[GGA-PBEsol] K2 O4 U1 (I4/mmm, no. 139): length of lattice vector a = 4.318 Å, length of lattice vector c = 13.17 Å [measured: a = 4.335, c = 13.13 Å (α)]
[r²SCAN] Ga5AlN4P2 (P3), Ge substituting for N (next to 1 Al and 3 Ga), 1 in 12: length of lattice vector a = 5.969 Å, length of lattice vector c = 5.617 Å, average nearest-neighbor distance at the 4-coordinate dopant site = 2.376 Å, change in average atomic volume = 4.165 %
[r²SCAN] Cu7 Si1 (Fm-3m, no. 225): length of lattice vector a = 7.168 Å
[r²SCAN] O8 Sn1 Ti3 (P2, no. 3), S incorporated on the O sublattice (S_O) (site 2 of 4), 1 of 16 replaced: length of lattice vector a = 4.701 Å, b-axis lattice constant = 5.658 Å, length of lattice vector c = 5.036 Å, average nearest-neighbor distance at the 3-coordinate dopant site = 2.314 Å, change in average atomic volume = 4.671 %
[r²SCAN] N8 Ti5 Zr3 (F222, no. 22), C incorporated on the N sublattice (C_N) (site 2 of 5), 1 of 16 replaced: length of lattice vector a = 6.223 Å, b-axis lattice constant = 6.225 Å, length of lattice vector c = 17.54 Å, average nearest-neighbor distance at the 6-coordinate dopant site = 2.157 Å, change in average atomic volume = 0.448 %
[r²SCAN] Cd3O2S (Cc), Zn substituting for Cd (next to 3 O), 1 in 18: length of lattice vector a = 6.490 Å, b-axis lattice constant = 11.26 Å, length of lattice vector c = 6.401 Å, average nearest-neighbor distance at the 3-coordinate dopant site = 1.989 Å, change in average atomic volume = -1.789 %
[r²SCAN] Ag2In2SSe3 (C2): length of lattice vector a = 13.15 Å, b-axis lattice constant = 6.124 Å, length of lattice vector c = 6.046 Å
[HSE] Hf1 Mn2 O8 W1 (Cmmm, no. 65) (remark: not the ground state): length of lattice vector a = 6.496 Å, b-axis lattice constant = 7.108 Å, length of lattice vector c = 5.990 Å, calculated density = 7.207 g/cm3, ⟨dNN⟩ = 1.922 Å, shortest interatomic distance d_min = 1.885 Å